Simulation summary

We ran r2SCAN+rVV10 on an iron dopant on a cobalt site in filled skutterudite Co₄SnSb₁₂ (1 in 8) (remark: doubtful: the cells may differ in a second way, such as a distortion that only some of them made, so their differences needn't come from the stated change) and found that its density of states within about 0.4 eV of the Fermi level is 0.311 states/eV per atom.

When a silver dopant on a cadmium site in trigonal NaCuCdS₂ (P3m1) (1 in 9) is calculated with optB88-vdW (remark: doubtful: it includes the strain energy of another functional's geometry), the substitution energy is 0.70 eV.

When Mn substituting for Cr in CrCu7 (Fm-3m) (1 in 4) is calculated with r2SCAN, the density of states within about 0.4 eV of the Fermi level is 0.320 states/eV per atom, the spin polarisation near the Fermi level is -12.97 %, the net spin moment of the cell is 17.01 μB and the largest spin moment on one atom is 4.014 μB.

When a neutral missing zinc atom (site 2 of 3) in tetragonal Pt₄AgZn₅ (P4/mmm) (40-atom cell, from the pure elements) is calculated with r2SCAN+SOC (remark: doubtful: it includes the strain energy of another functional's geometry), the defect formation energy is 0.98 eV.

We ran N12 on neutral interstitial copper in trigonal NbMo₃SSe₇ (P3m1) (36-atom cell) and found that its density of states within about 0.4 eV of the Fermi level is 0.302 states/eV per atom.

We ran LDA on neutral antisite aluminum on the hafnium sublattice in tetragonal HfAlC₂ (P4/mmm) (32-atom cell, from the pure elements) (remark: doubtful: it includes the strain energy of another functional's geometry) and found that its defect formation energy is 2.92 eV.

When neutral antisite indium on the magnesium sublattice in tetragonal ordered MgIn₀.₅Ga₀.₅ (P4/mmm) (32-atom cell) is calculated with r2SCAN, the mean outward shift of the defect site's first shell of neighbours is 0.062 Å and the largest shift of a host atom is 0.265 Å.

When a neutral B interstitial in BaRh6Ge4 (P-6m2) (33-atom cell) is calculated with r2SCAN+SOC, the density of states within about 0.4 eV of the Fermi level is 0.365 states/eV per atom.

We ran PET-OMat-S (machine-learned potential) on a (010) slab of orthorhombic Mn₂HfWO₈ (Cmmm) (7.0 Å film) (remark: not the ground state) and found that its surface energy is 0.22 J/m2.

When a slab model of the (010) surface of cadmium germanium nitride (about 14 Å thick (on the ordered crystal's own axes), with Mg for the outermost Cd) is calculated with PBEsol, the electron affinity is 4.43 eV.

When a (10-10) slab of hexagonal CaPd₂Sn (P6₃/mmc) (7.9 Å film) is calculated with vdW-DF-C09, the work function is 3.22 eV.

When a silicon dopant on a germanium site (site 4 of 12) in monoclinic ordered Sn₀.₂₅Ge₀.₇₅ (Cm) (1 in 36) is calculated with r2SCAN+SOC (remark: doubtful: it includes the strain energy of another functional's geometry), the substitution energy is 0.13 eV.

We ran MS-B86bl on a slab model of the (110) surface of Sc₂PtSn (about 9 Å thick (on the ordered crystal's own axes)) and found that its work function is 3.57 eV.

When a (001) slab of K2NiF4-type Sr₂CrO₄ (18.8 Å film) is calculated with r2SCAN+rVV10, the work function is 3.13 eV.

We ran MACE-MPA-0 (machine-learned potential) on tetragonal Cs₃TlCd₂Ti₂O₈ (P-4) (remark: doubtful: the cell and its end members may not have kept one structure) and found that its energy of mixing from Cs2CdTiO4 and Tl2CdTiO4 in the I-4 structure is 7.644 meV/atom.

We ran optPBE-vdW on tetragonal SrCaAg (I4mm) and found that its lowest optical phonon at the zone centre (negative if imaginary) is 75.34 cm⁻¹.

We ran PBEsol on Pd substituting for Si in Hf2Si (I4/mcm) (12.5% Pd) and found that its density of states within about 0.4 eV of the Fermi level is 0.645 states/eV per atom.

When a sheet of CaBiBS4 (C2/m) (2 layers) is calculated with rVV10, the electron affinity is 4.22 eV.

We ran r2SCAN+rVV10 on a (11-20) slab of hexagonal KHBr₂ (P6₃/mmc) (10.2 Å film) and found that its surface energy is 0.15 J/m2.

When a (11-20) slab of trigonal CsMnBiCl₆ (P312) (6.8 Å film) is calculated with HSE06, the ionization energy is 7.73 eV.

When a (100) slab of tetragonal ScZrTaO₆ (P4₂nm) (9.6 Å film) is calculated with HSE06, the calculated smallest direct gap is 5.215 eV.

We ran r2SCAN+rVV10+SOC on a (100) slab of orthorhombic TaW₃ (Immm) (9.5 Å film) and found that its work function is 4.28 eV.

When an iodine dopant on an astatine site (2-fold site) in a sheet of LaAt₃ (1 in 24) is calculated with SOGGA (remark: doubtful: it includes the strain energy of another functional's geometry), the substitution energy is -0.43 eV.

We ran PBEsol on neutral antisite titanium on the aluminum sublattice in orthorhombic CuAlTiS₄ (Imma) (28-atom cell) and found that its density of states within about 0.4 eV of the Fermi level is 0.317 states/eV per atom.

We ran SCAN+rVV10 on an atomically thin sheet of MgSnSi₂O₆ (remark: doubtful) and found that its ionization energy is 4.87 eV.

We ran HSE06 on tetragonal Nb₅Cr₄Al (P4/mmm) and found that its calculated band gap is 0.00 eV.

We ran r2SCAN on rhombohedral Hf₄VC₅ (R-3m) and found that its density of states within about 0.4 eV of the Fermi level is 0.247 states/eV per atom.

We ran PET-OMat-S (machine-learned potential) on monoclinic KMgSbBr₄Cl₂ (C2) and found that its bulk modulus is 13 GPa.

When Zr2CoNiSi2 (Pmc21) is calculated with PET-OMat-S (machine-learned potential), the energy of formation is -0.88 eV/atom.

We ran r2SCAN on orthorhombic SrInP (Pnma) and found that its energy of formation is -0.90 eV/atom.

When hexagonal Ca₃Ag₃AsP₂ (P-6) is calculated with LDA, the shear modulus (Hill average) is 49.15 GPa, the Young's modulus (Hill average) is 123.1 GPa, the highest zone-centre vibration of the computed cell is 272.6 cm⁻¹, the energy of mixing from CaAgAs and CaAgP in the P-62m structure is 2.671 meV/atom, the Poisson's ratio (Hill average) is 0.252 and the longitudinal speed of sound in a polycrystal is 5.139 km/s.

When cubic Li₃AlCu₁₂ (Im-3m) is calculated with r2SCAN, the volume is 11.7 Å³/atom.